| Formula | Symmetry | System | Theory | Remark | Ionization potential (IP) [eV] |
|---|---|---|---|---|---|
| (001) Zr2P2O12Se surface | Cc | O termination above Zr, from the bulk band edges | DFT-r2SCAN | - | 8.25 |
| (311) AlLiSi surface | F-43m | a half-occupied layer of Li termination above Al, from the bulk band edges | DFT-r2SCAN | - | 3.26 |
| (001) AgC2N3 surface | Pnma | N termination above CN and AgC, from the bulk band edges | r²SCAN+rVV10 | - | 6.53 |
| NH4AlF4 | P42/mbc | (001) surface, ending in half a plane of H over half a plane of N, half a plane of H and F, from the bulk band edges | DFT-HSE06 | - | 7.48 |
| (121) Ba3SiO surface | Imma | 2 Ba termination above Ba, from the bulk band edges | r²SCAN+rVV10 | The ionisation energy lies outside the usual range, so it may be wrong | 1.59 |
| (001) Ba2CuO6H6 surface | P2_1/c | a half-occupied layer of H termination above O, from the bulk band edges | DFT-HSE06 | - | 5.24 |
| (111) WCrO4 surface | Cmmm | 2 O termination above CrW, from the bulk band edges | DFT-HSE06 | - | 5.24 |
| hexagonal LaBr3 | P63/m | (21-30) surface, ending in 2 Br over Br and La, from the bulk band edges | r²SCAN+rVV10 | - | 7.47 |